{"compound": "BiLi₄Cs₂Sb", "space_group": "Pmm2, orthorhombic", "method": "MACE-MPA-0 (machine-learned potential)", "formation energy from the elements [eV atom⁻¹]": -0.53}
{"compound": "In4Al4NAs7", "space_group": "R3m", "method": "r²SCAN", "formation energy from the elements [eV atom⁻¹]": -0.43}
{"compound": "W₂Cr", "space_group": "C2/m, monoclinic", "method": "TPSS", "remark": "doubtful: it includes the strain energy of another functional's geometry", "formation energy from the elements [eV atom⁻¹]": 0.08}
{"compound": "MgHg2Zn3Se6", "space_group": "P3m1", "method": "optB88-vdW", "formation energy from the elements [eV atom⁻¹]": -0.59}
{"compound": "CdPbSTe", "space_group": "R3m, rhombohedral", "method": "DFT-LDA", "formation energy from the elements [eV atom⁻¹]": -0.38}
{"compound": "AlVTa", "space_group": "Imma, orthorhombic", "method": "LAK", "formation energy from the elements [eV atom⁻¹]": -0.31}
{"compound": "ZrTi₄N₄", "space_group": "I4/m, tetragonal", "method": "r²SCAN", "formation energy from the elements [eV atom⁻¹]": -1.78}
{"compound": "Zn₆MgO₇", "space_group": "R3m, rhombohedral", "method": "r2SCAN+D3(BJ)", "remark": "doubtful: it includes the strain energy of another functional's geometry", "formation energy from the elements [eV atom⁻¹]": -1.81}
{"compound": "Al₂CS", "space_group": "P4̄m2, tetragonal", "method": "GGA-PBEsol", "formation energy from the elements [eV atom⁻¹]": -0.53}
{"compound": "Y2N", "space_group": "R-3m", "method": "mBEEF", "formation energy from the elements [eV atom⁻¹]": -1.22}
{"compound": "SnNbZr", "space_group": "I4/mmm, tetragonal", "method": "r²SCAN", "formation energy from the elements [eV atom⁻¹]": -0.47}
{"compound": "Zn₂AgCuTi₈", "space_group": "I4/mmm, tetragonal", "method": "r2SCAN+D3(BJ)", "formation energy from the elements [eV atom⁻¹]": -0.13}